According to a test of r2SCAN's magnetic order (no splitting calculated), Fe4 Ga1 Mn1 O24 Sc2 Y8 in I4<sub>1</sub>, #80 (remark: not an altermagnet) has a mean altermagnetic splitting in HSE06 of 0.000 eV. According to DFT-HSE06, CsMo2Br6Cl in I41/amd has a mean altermagnetic splitting in HSE06 of 0.049 eV. At the a test of r2SCAN's magnetic order (no splitting calculated) level, aluminum ruthenium oxide (AlRuO<sub>4</sub>) in P2/c, #13 (remark: not an altermagnet) shows a mean altermagnetic splitting in HSE06 of 0.000 eV. According to a test of r2SCAN+U's magnetic order (no splitting calculated), gadolinium nickel oxide (GdNiO<sub>2</sub>) in C2/m, #12 (remark: not an altermagnet) has a mean altermagnetic splitting in HSE06 of 0.000 eV. At the a test of r2SCAN+U+rVV10's magnetic order (no splitting calculated) level, orthorhombic CuGeO<sub>3</sub> (remark: not an altermagnet) shows a mean altermagnetic splitting in HSE06 of 0.000 eV. According to DFT-HSE06, defect pyrochlore RbFe<sub>2</sub>F<sub>6</sub> (remark: from a coarse k-mesh) has a mean altermagnetic splitting in HSE06 of 0.000 eV. According to DFT-HSE06, indium vanadium oxide (InV<sub>2</sub>O<sub>4</sub>) in I4<sub>1</sub>/amd, #141 has a mean altermagnetic splitting in HSE06 of 0.171 eV. According to DFT-HSE06, iron vanadium oxide (Fe<sub>5</sub>V<sub>4</sub>O<sub>15</sub>) in C2/c, #15 has a mean altermagnetic splitting in HSE06 of 0.122 eV. According to a study of an altermagnet's splitting in HSE06 (with r2SCAN's k-mesh correction), manganese chromium sulfide (Mn<sub>2</sub>CrS<sub>3</sub>) in C2/c, #15 (remark: from a coarse k-mesh) has a mean altermagnetic splitting in HSE06 of 0.241 eV. According to DFT-HSE06, K3TiMn2As3S in Cm has a mean altermagnetic splitting in HSE06 of 0.359 eV. At the DFT-HSE06 level, nickel chromium oxide (Ni<sub>2</sub>CrO<sub>5</sub>) in I4<sub>1</sub>/amd, #141 shows a mean altermagnetic splitting in HSE06 of 0.069 eV. At the DFT-HSE06 level, Al1 Ge1 O10 Ru2 Sr2 in P2/c, #13 shows a mean altermagnetic splitting in HSE06 of 0.019 eV. At the a test of r2SCAN+U's magnetic order (no splitting calculated) level, manganese chromium oxide (Mn<sub>2</sub>CrO<sub>6</sub>) in P4<sub>2</sub>/mnm, #136 (remark: not an altermagnet) shows a mean altermagnetic splitting in HSE06 of 0.000 eV. According to a test of r2SCAN+U's magnetic order (no splitting calculated), Cu3Mo2O9 in P-1 (remark: not an altermagnet) has a mean altermagnetic splitting in HSE06 of 0.000 eV. According to a test of r2SCAN's magnetic order (no splitting calculated), Fe2Se3 in Imm2 has a mean altermagnetic splitting in HSE06 of 0.000 eV. According to a test of r2SCAN+U's magnetic order (no splitting calculated), BaNi2O3 in I41/amd (remark: not an altermagnet) has a mean altermagnetic splitting in HSE06 of 0.000 eV.